First-principles data

LDA on r2SCAN+rVV10 geometries gives a freestanding HfO2 membrane with (112) faces and 8 cation layers, derived from the tetragonal P42/nmc polymorph (indices in the a, b, c = 3.6, 3.6, 5.2 Å setting, adsorbate-free) (remark: not checked against measurements) a relative energy of the parent bulk polymorph, referenced to bulk monoclinic P21/c of 114.6 meV per cation.
PBEsol on r2SCAN+rVV10 geometries predicts that a free-standing Hf0.5Zr0.5O2 slab (parent phase: polar orthorhombic Pca21, orientation: (101), cation layers: 8) (c as the polar axis, Hf layers alternating with Zr layers, 37 Å² surface cell with 2 H⁺ bound to the negative side and 2 OH⁻ to the positive side) (remark: not checked against measurements) has a relative energy of the parent bulk polymorph, referenced to bulk monoclinic P21/c of 55.2 meV per cation.
LDA on r2SCAN+rVV10 geometries predicts that a (111) slab in vacuum with 5 cation layers cleaved from bulk cubic ZrO2 (space group P-43m) (45 Å² surface cell, 2 H2O added to each of the top and bottom faces) (remark: not checked against measurements) has a relative energy of the parent bulk polymorph, referenced to bulk monoclinic P21/c of 65.1 meV per cation.